Computed values

When a pair made of Hf at the Ga position and Li at the Ga position (Hf_Ga–Li_Ga) in β-Ga2O3 (charge +1, spin 1, on the Ga site with 4 O at a mean 1.84 Å and the Ga site with 6 O at a mean 2.00 Å, about C1 symmetry, nucleus: Ga with 6 O at 1.92 to 2.09 Å, 2.02 Å from the atom with the most spin) is calculated with HSE06 hybrid DFT (remark: the isotropic part lacks core polarization), the Fermi contact term for ⁶⁹Ga is -32.0 MHz and the ⁶⁹Ga anisotropic hyperfine parameter b (A∥ = a + 2b) is -0.30 MHz.
We ran PBEsol on HSE06 geometries on a substitutional Co dopant (Co_C) in diamond (C) (charge 0, spin 1/2, about C2v symmetry, nucleus: Co with 4 C at 1.73 to 1.75 Å, part of the defect and with the most spin) (remark: transition-metal guests' couplings missed their lab check; the orbital term is left out, and may be large) and found that its isotropic hyperfine coupling constant of ⁵⁹Co is -16.6 MHz and its anisotropic ⁵⁹Co hyperfine parameter b (A∥ = a + 2b) is -121 MHz.